Calculations on CaSrSb₂As₂ [Pm, No. 6] with r²SCAN+rVV10 yield an electrons per atom (filled shells, Sb 5s) of 1.8, a band centre from the Fermi level (filled shells, Sb 5s) of -9.09 eV, an electrons per atom (filled shells, Sb 5p) of 3.7, a band centre from the Fermi level (filled shells, Sb 5p) of -2.58 eV, an electrons per atom (filled shells, As 4s) of 1.8 and a band centre from the Fermi level (filled shells, As 4s) of -10.87 eV. Calculations on ZrMn₂Ga₅ intermetallic [I4/mmm, No. 139] with DFT-r2SCAN yield a net magnetic moment of 0.77 μB/atom. Calculations on strontium nickel carbide (SrNi₄C) [P6/mmm, No. 191] with DFT-r2SCAN yield a volume of 12.7 Å³/atom. Calculations on tetragonal TlSe [I4/mcm] with r²SCAN+rVV10 yield a gap slope with pressure of -181 meV/GPa, a theoretical gap slope with log volume of 5.47 eV, a theoretical least direct gap slope with log volume of 3.58 eV and a hydrostatic bulk modulus of 30.3 GPa. Experimentally, it has a pressure slope of the gap of -200 meV/GPa (TlSe type, indirect, optical absorption under pressure) and a bulk modulus of 26.8 GPa (TlSe type (TlSe I), polycrystal, 298 K, high-pressure X-ray diffraction). With DFT-HSE06, we obtain for magnesium palladium silicide (MgPdSi) [P2₁/c, No. 14] a theoretical band gap of 0.00 eV. Calculations on strontium calcium silicide (SrCaSi₄) [P3̄m1, No. 164] with DFT-r2SCAN yield a states at the Fermi level of 0.17 per eV per atom. With r²SCAN+rVV10, we obtain for Au₂NaPSe₄ [I222, No. 23] an electron mass (along c) of 0.60 m_e, an electron mass (along b) of 0.74 m_e and an electron mass (along a) of 2.2 m_e. Calculations on La₂Rh₂Cu intermetallic [Immm, No. 71] with DFT-r2SCAN yield an elastic constant (C11) of 132 GPa, an elastic constant (C12) of 79.4 GPa, an elastic constant (C13) of 76.8 GPa, an elastic constant (C22) of 135 GPa, an elastic constant (C23) of 56.3 GPa and an elastic constant (C33) of 155 GPa. Calculations on Ni2ZnGa2 [P-3m1] with DFT-r2SCAN yield a resistivity times mean free path along worst axis of 11.7 ×10⁻¹⁶ Ω m². With DFT-r2SCAN, we obtain for Lu2Pd2In [P4/mbm] an interband ε2 (3 eV) of 9.8 and an interband ε2 (5 eV) of 6.3. With DFT-HSE06, we obtain for NdCuSn intermetallic [P6₃mc, No. 186] (remark: 4f levels left out) a theoretical band gap of 0.00 eV. Calculations on Ti₆FeIr intermetallic [I4/mmm, No. 139] with DFT-r2SCAN yield a mean Bader basin volume (Ti) of 13.9 Å³, a mean Bader basin volume (Fe) of 16.8 Å³ and a mean Bader basin volume (Ir) of 24.8 Å³. Calculations on terbium platinum aluminum silicide (Tb₂PtAl₆Si₄) [R3̄m, No. 166] with DFT-r2SCAN yield a bulk modulus of 93 GPa. With r²SCAN+U+rVV10, we obtain for C₄H₁₂CoO₉ [Cc, No. 9] a hole mass (at 6° from [10−1]) of 13 m_e and a hole mass (at 27° from the normal to the bc plane) of 23 m_e. Calculations on LiFePt₆ intermetallic [Fm3̄m, No. 225] with DFT-r2SCAN yield a sizes of spin moments (with spin-orbit coupling, Fe) of 3.52 μB, a sizes of spin moments (with spin-orbit coupling, Pt) of 0.19 μB and a net spin moment (with spin-orbit coupling) of 4.45 μB per formula unit. Calculations on PtCs₂Br₂Cl₄ [I4/mmm, No. 139] with r²SCAN+rVV10 shifted to the HSE06 gap yield a theoretical onset above band gap of 0.70 eV, an onset of direct absorption at 10 per μm of 3.52 eV, a direct absorption at 589 nm of 0.00 per μm and an efficiency of an ideal solar cell 0.5 μm thick by direct absorption of 2.5 %.